Computed values

clean Cu(100) surface, surface Cu atom (bonded to H and 8 Cu; level with the adsorbate-free surface's top heavy atom; one of 4 alike) beside reacted trisilylamine (split into H8NSi3 (on Cu) and H (on Cu)), areal coverage of 0.99 per square nanometer | PBEsol ΔSCF on r²SCAN+rVV10 geometries (remark: its lab check passed, but had no case like this; other products may be lower) | Cu 2p3/2 core-level binding energy (CLBE, Fermi-level reference, aligned to one measured peak): 932.65 eV | copper 2p3/2 core-electron binding energy shift (ΔCEBE) from the same level in the substrate: -0.16 eV